With HSE06, we obtain for cesium strontium plutonium chloride (Cs$_3$SrPu$_2$Cl$_9$) [P$\bar{3}$m1] a calculated minimum vertical gap between the valence and conduction bands of 1.10 eV.

With HSE06, we obtain for PSe$_3$TeY [P$\bar{1}$] a calculated minimum vertical gap between the valence and conduction bands of 1.40 eV, a calculated SOC-corrected band gap of 1.19 eV and a calculated E$_g$^dir (with SOC) of 1.36 eV.

With HSE06, we obtain for HgGeS3 [P-1] a calculated minimum vertical gap between the valence and conduction bands of 2.89 eV, a calculated SOC-corrected band gap of 2.85 eV and a calculated E$_g$^dir (with SOC) of 2.88 eV.

With HSE06, we obtain for thallium manganese vanadium sulfide (TlMnVS$_3$) [Cmcm] a calculated minimum vertical gap between the valence and conduction bands of 1.40 eV and a calculated SOC-corrected band gap of 1.39 eV.

Calculations on lanthanum silver fluoride (La$_2$AgF$_8$) [C2/m] with HSE06 yield a calculated minimum vertical gap between the valence and conduction bands of 3.18 eV.

With HSE06, we obtain for Cs3AcNp2O9 [P-3m1] a calculated minimum vertical gap between the valence and conduction bands of 3.46 eV.

In the lab, GeTe (amorphous) shows an optical gap of 0.7 eV (298 K, Tauc gap). Calculations on germanium(II) telluride (GeTe) [Cmcm] with HSE06 yield a calculated minimum vertical gap between the valence and conduction bands of 0.82 eV, a calculated SOC-corrected band gap of 0.42 eV and a calculated E$_g$^dir (with SOC) of 0.76 eV.

With HSE06, we obtain for CuRhSnS4 [Imma] a calculated minimum vertical gap between the valence and conduction bands of 1.60 eV, a calculated SOC-corrected band gap of 1.56 eV and a calculated E$_g$^dir (with SOC) of 1.60 eV.

With HSE06, we obtain for HI$_3$Zr [Ima2] a calculated minimum vertical gap between the valence and conduction bands of 2.75 eV, a calculated SOC-corrected band gap of 2.59 eV and a calculated E$_g$^dir (with SOC) of 2.64 eV.

Calculations on TlSc(BO3)2 [R-3] with HSE06 yield a calculated minimum vertical gap between the valence and conduction bands of 4.53 eV, a calculated SOC-corrected band gap of 4.00 eV and a calculated E$_g$^dir (with SOC) of 4.54 eV.

With HSE06, we obtain for B$_2$BaO$_6$Ru [R$\bar{3}$] a calculated minimum vertical gap between the valence and conduction bands of 2.10 eV.

Calculations on aluminum tin fluoride (AlSnF$_5$) [Immm] with HSE06 yield a calculated minimum vertical gap between the valence and conduction bands of 5.38 eV, a calculated SOC-corrected band gap of 4.91 eV and a calculated E$_g$^dir (with SOC) of 5.33 eV.

With HSE06, we obtain for AuC3NH5Cl [P21/m] a calculated minimum vertical gap between the valence and conduction bands of 4.57 eV, a calculated SOC-corrected band gap of 4.20 eV and a calculated E$_g$^dir (with SOC) of 4.38 eV.

With HSE06, we obtain for O$_8$PbRaS$_2$ [Pmc2$_1$] a calculated minimum vertical gap between the valence and conduction bands of 6.17 eV, a calculated SOC-corrected band gap of 5.40 eV and a calculated E$_g$^dir (with SOC) of 5.40 eV.

With HSE06, we obtain for vanadium(III) metaphosphate (VP$_3$O$_9$) [P2$_1$2$_1$2$_1$] a calculated minimum vertical gap between the valence and conduction bands of 3.48 eV.

Calculations on C$_{12}$H$_{17}$N$_3$O$_2$S [Pc] with HSE06 yield a calculated minimum vertical gap between the valence and conduction bands of 4.46 eV and a calculated SOC-corrected band gap of 4.46 eV.